DFT results

1. Al<sub>2</sub>CmN<sub>3</sub> (space group Cmc2<sub>1</sub>): r2SCAN meta-GGA largest atomic moment 6.35 μB, magnetisation 1.07 T, lead of parallel spins over the best other order 1 meV per magnetic atom
2. Ba12TiO8(O2)6 (space group I4/mmm): r2SCAN meta-GGA shear modulus 41 GPa, Young's modulus 106 GPa
3. (111)-oriented Ba<sub>3</sub>AgCdS<sub>3</sub>F<sub>3</sub> surface (space group C222): r2SCAN meta-GGA surface energy 0.54 J/m2
4. NdCo9Si4(101) surface (space group #140): r2SCAN meta-GGA surface energy 2.25 J/m2
5. TlOCN (space group Ima2), interstitial H: the study of a defect in HSE06 (on r²SCAN's structures) interstitial hydrogen's donor level below the conduction-band bottom, by HSE06 1.14 eV, defect's acceptor level by HSE06, above the valence-band top 2.27 eV, defect's deepest level by HSE06, from the nearer band edge 1.14 eV
6. cesium rubidium telluride (CsRbTe) (space group F-43m): r²SCAN+rVV10 formation energy -1.20 eV/atom
7. tungsten molybdenum telluride (W<sub>2</sub>MoTe<sub>4</sub>) (space group P-1), (001) face: r2SCAN meta-GGA (remark: on (001), next to Mo, Te and W) energy of H2's fragments side by side in r2SCAN 0.67 eV
8. Bi<sub>4</sub>AuMo<sub>2</sub>ReO<sub>16</sub> (space group P1): r2SCAN meta-GGA formation energy -1.60 eV/atom
9. hexagonal Li2Ba2AgAsTe2 (space group #186), neutral tellurium vacancy, Te-rich: r²SCAN+rVV10 formation energy 4.39 eV
10. barium calcium zinc phosphide (Ba<sub>7</sub>Ca<sub>16</sub>ZnP<sub>16</sub>) (space group P3m1): LAK formation energy -1.24 eV/atom
11. Cs<sub>2</sub>Sb<sub>2</sub>TeS<sub>3</sub> (space group P-1): r²SCAN+rVV10 bulk modulus 18 GPa
12. Ta4Bi2P3 (space group P63/mmc): r²SCAN+D4 density 11.63 g/cm³, energy above competing phases 151 meV/atom, states at Fermi level 0.40 per eV per atom
13. VSbO<sub>5</sub> (space group P-1): r2SCAN meta-GGA calculated least direct gap 2.47 eV
14. iron cobalt germanide (Fe<sub>6</sub>CoGe) (space group R-3m), (0001) face: r2SCAN meta-GGA surface energy 2.00 J/m2
15. TlZnO(AsO<sub>4</sub>) (space group Pnnm), (211) face: r2SCAN meta-GGA surface energy 0.45 J/m2
16. barium iron tungsten oxide (Ba<sub>2</sub>FeWO<sub>6</sub>) (space group Fm-3m), (110) face: r2SCAN meta-GGA surface energy 0.96 J/m2
17. platinum thorium nitride (PtTh<sub>2</sub>N<sub>2</sub>) (space group P-3m1): r2SCAN meta-GGA shear modulus 50 GPa, Young's modulus 133 GPa
18. CoGeAs<sub>2</sub> (space group Cmce): r2SCAN meta-GGA density 7.39 g/cm³, energy above competing phases 321 meV/atom, cohesive energy 3.46 eV/atom, states at Fermi level 0.44 per eV per atom
19. lithium thorium nitride (LiTh<sub>2</sub>N<sub>3</sub>) (space group Immm): GGA-PBEsol density 10.05 g/cm³, energy above competing phases 55 meV/atom, states at Fermi level 0.10 per eV per atom
20. Si<sub>39</sub>BC<sub>39</sub>As (space group Cm): r2SCAN meta-GGA cohesive energy 6.36 eV/atom
21. potassium vanadium oxide (K<sub>3</sub>VO<sub>4</sub>) (space group Pnma): r2SCAN meta-GGA shear modulus 11 GPa, Young's modulus 29 GPa
22. Ir<sub>4</sub>Ge<sub>3</sub>B (space group Pm), slab: large: r2SCAN meta-GGA adsorption energy of H2O by r2SCAN -0.56 eV, adsorption energy of NH3 by r2SCAN -1.25 eV
23. Cd<sub>4</sub>SeS<sub>3</sub> (space group R-3m): HSE06 hybrid DFT calculated least direct gap 0.96 eV, calculated band gap with spin-orbit coupling 0.57 eV
24. tungsten silicide (W<sub>3</sub>Si<sub>4</sub>) (space group I4/mmm), (103) face: r2SCAN meta-GGA surface energy 2.57 J/m2
25. iridium sulfide (IrS) (space group P4<sub>2</sub>/mmc), (101) face: r²SCAN+rVV10 work function 5.15 eV
26. RbKSn2O3 (space group R-3m): r²SCAN+rVV10 formation energy -1.62 eV/atom
27. thallium zirconium telluride (TlZr<sub>4</sub>Te<sub>5</sub>) (space group P-6m2): r²SCAN+rVV10 volume 26.1 Å³/atom
28. lithium vanadium molybdenum oxide (LiVMoO<sub>6</sub>) (space group C2/m): r²SCAN+rVV10 calculated band gap 2.92 eV
29. Cs4MgGa2As4 (space group I222): HSE06+D3 net magnetic moment 0.00 μB/atom
30. BaRh3O6 (space group Cmcm): r2SCAN meta-GGA volume 14.8 Å³/atom
31. bismuth nickel oxide (Bi<sub>4</sub>Ni<sub>6</sub>O<sub>19</sub>) (space group I23): a learned potential, on a structure that the potential relaxed and DFT didn't volume by a learned potential, on a structure that it relaxed and DFT didn't 10.54 Å³ per atom, formation energy by a learned potential, on a structure that it relaxed and DFT didn't -0.885 eV per atom, energy above rivals by a learned potential, on a structure that it relaxed and DFT didn't 67 meV per atom
32. LiBeGa4As5 (space group I-4): r2SCAN meta-GGA volume 20.3 Å³/atom